DFT results

r²SCAN+rVV10 predicts that Mn3Se4Te2 [P3m1] has a DOS within ~0.4 eV of EF of 0.343 states/eV per atom, a spin polarization near the Fermi level of 70.17 % and a largest single-site spin moment (m_max) of 3.570 Bohr magnetons.

DFT-HSE06 gives orthorhombic Pt4CuAl3 [Fmmm] a calculated band-gap energy of 0.00 eV.

DFT-HSE06 gives the (100) surface of Sr2GaSbP [P21/m] (13.9 Å film) a calculated band-gap energy of 0.00 eV.

DFT-r2SCAN predicts that the (110) tetragonal Pt3Pd2 surface [I4/mmm] (film thickness 5.8 Å) has a DOS within ~0.2 eV of EF of 1.784 states/eV per atom.

r²SCAN+rVV10 gives monoclinic FeTa2S6 [C2/m] a volume per atom of 19.2 Å3/atom.

DFT-r2SCAN gives the neutral point defect Al(Cu) in monoclinic Ti3CuAl2 [P2/m] (24-atom cell, μi = μi(pure element)) a formation enthalpy of -0.80 eV.

PBEsol+D3(BJ) gives the (11-20) hexagonal ordered AlP0.5As0.5 surface [P-6m2] (film thickness 5.5 Å) (remark: doubtful) a DOS within ~0.2 eV of EF of 0.196 states/eV per atom.

r²SCAN+rVV10 predicts that the point defect Cu(Co) (site 1 of 2) in tetragonal Mn2IrCo2NiGa2 [P-4m2] (1/8 substitution) has a DOS within ~0.4 eV of EF of 0.399 states/eV per atom, a spin polarization near the Fermi level of 22.94 %, a M_tot per cell of 37.86 Bohr magnetons and a largest single-site spin moment (m_max) of 3.489 Bohr magnetons.

TM gives the (101) tetragonal RbSrSb surface [P4/nmm] (film thickness 9.3 Å) a surface energy per unit area of 0.36 J/m².

DFT-PBEsol gives the (100) monoclinic Ni4ZnAl surface [C2/m] (film thickness 3.8 Å) a DOS within ~0.2 eV of EF of 1.061 states/eV per atom.

AM05 predicts that Ta substituting for Zr in Zr2AgS4 [I41/amd] (1 in 8) has a substitution energy E_sub of 2.00 eV.

DFT-r2SCAN predicts that a thin film exposing the (100) face of Fe10Si (roughly 10 Å in thickness, outermost Fe sites occupied by Co) has a work function Φ of 4.24 eV.